Computed values

DFT (PBE) predicts that AlCoLa₂O₆ (No. 123) has a length of lattice vector a of 3.819 Å, a unit cell dimension c of 7.634 Å, a mass density of 6.856 g/cc and a nearest-neighbor distance averaged over all atoms of 2.062 Å.
DFT (PBEsol) predicts that Al₃P₂As (No. 156) (-1.2% (0001) biaxial strain) has a length of lattice vector a of 3.870 Å, a unit cell dimension c of 9.661 Å, a mass density of 2.886 g/cc, a nearest-neighbor distance averaged over all atoms of 2.375 Å, a d_min(As–first shell) of 2.409 Å and a maximum first-shell As–neighbour separation r_max of 2.451 Å.